When a sheet of Sn2SSe3 (P-1) (2 layers) is calculated with HSE06+D3, the mean distance to the nearest neighbour is 2.633 Å, the height between the outermost atoms is 9.649 Å and the mean spacing of the layers is 6.488 Å.
When the (010) surface of La2CoAg (P21/m) (6.7 Å film) is calculated with PBEsol, the work function is 2.78 eV.
When monoclinic Fe₂Co₂Al₇ (C2/m, monoclinic) is calculated with PBEsol, the density of states within about 0.4 eV of the Fermi level is 0.601 states/eV per atom, the spin polarisation near the Fermi level is -13.85 %, the shear modulus (Hill average) is 84.47 GPa, the Young's modulus (Hill average) is 212.1 GPa, the largest spin moment on one atom is 0.933 μB and the Poisson's ratio (Hill average) is 0.255.
When a (001) slab of monoclinic NaSnF₂Cl (P2₁/m, monoclinic) (7.7 Å film) is calculated with HISS, the electron affinity is 1.98 eV.
We ran LDA on substitutional phosphorus on the oxygen site (4-fold site) in monoclinic Mg₂V₂O₇ (C2/m, monoclinic) (1 in 21) (remark: doubtful) and found that its theoretical widest gap near the Fermi level is 0.836 eV.
When monoclinic Ag₅BiTe₆ (C2/m, monoclinic) is calculated with MACE-MPA-0 (machine-learned potential) (remark: without LO-TO splitting), the highest zone-center phonon is 125 cm⁻¹.
We ran PBEsol on a neutral aluminum vacancy defect in trigonal SrAlSi₂ (P3̄m1, trigonal) (32-atom cell, from the pure elements) and found that its formation energy is 2.35 eV.
When a (010) slab of monoclinic PbCdSn₂Te₄ (C2/m, monoclinic) (6.6 Å film) is calculated with HSE06, the electron affinity is 4.27 eV.
When a (100) slab of orthorhombic Ba₂CdP₂ (Cmc2₁, orthorhombic) (8.9 Å film) is calculated with BLYP, the theoretical smallest direct gap is 0.842 eV.
When orthorhombic Hg₅Se₃Te₂ (Imm2, orthorhombic) is calculated with PET-OMAD-S+D3(BJ) (machine-learned potential), the formation energy is -0.09 eV per atom.
We ran r2SCAN on Pb substituting for Ga (site 2 of 2) in Rh4CuZnGa2 (P4/mmm) (1 in 8) and found that its density of states within about 0.4 eV of the Fermi level is 0.557 states/eV per atom.
We ran r2SCAN+rVV10 on a neutral antimony-on-nickel antisite in tetragonal CaNiSb₂ (P4/nmm, tetragonal) (32-atom cell, from the pure elements) and found that its formation energy is 1.85 eV.
We ran PET-OMAD-S (machine-learned potential) on a (112̄0) slab of hexagonal W₃MoC₄ (P6̄m2, hexagonal) (5.8 Å film) and found that its surface energy is 3.84 J/m².
We ran r2SCAN+SOC on a neutral Te vacancy in MgHgTe2 (P-4m2) (32-atom cell, from the pure elements) and found that its formation energy is 2.40 eV.
We ran PET-OMAD-S (machine-learned potential) on a (100) slab of orthorhombic Ta₃WMo₂ (Cmmm, orthorhombic) (4.6 Å film) and found that its surface energy is 2.75 J/m².
When tetragonal RbKN₆ (I422, tetragonal) is calculated with LDA, the volume is 15.7 Å³ per atom.
When substitutional scandium on the zinc site in zinc-blende ZnS (F4̄3m, cubic) (1 in 27) is calculated with BEEF-vdW (remark: doubtful: the moment doesn't fit the electron count, so bands are partly filled on this k-mesh), the net spin moment of the cell is 0.747 μB and the largest spin moment on one atom is 0.495 μB.
When hexagonal Ti₃Co₂Al₃ (P6̄2m, hexagonal) is calculated with PET-OMat-S (machine-learned potential), the bulk modulus is 129 GPa.
We ran PBEsol on Bi3SbAsSe2 (P-1) and found that its mean distance from As to its 5 nearest neighbours is 2.952 Å.
When orthorhombic La₃FeC₃ (Cmcm, orthorhombic) is calculated with r2SCAN (remark: doubtful), the formation energy is -0.19 eV per atom.
We ran HSE06+D3(BJ) on a sheet of Ag2TeCl6 (R-3) (2 layers) and found that its theoretical smallest direct gap is 3.590 eV and its hole mass (harmonic mean over directions) is 5.407 m_e.
When substitutional hafnium on the tantalum site in tetragonal Ta₂Si (I4/mcm, tetragonal) (1 in 16) is calculated with HSE06, the density of states within about 0.4 eV of the Fermi level is 0.418 states/eV per atom.
We ran MACE-MPA-0 (machine-learned potential) on a neutral aluminum-on-copper antisite in tetragonal Rh₅CuAl₄ (P4/mmm, tetragonal) (40-atom cell, from the pure elements) and found that its formation energy is -2.42 eV.
We ran optB88-vdW on substitutional aluminum on the nickel site in monoclinic HfNbNiGe₂ (C2/m, monoclinic) (1 in 6) and found that its density of states within about 0.4 eV of the Fermi level is 0.446 states/eV per atom.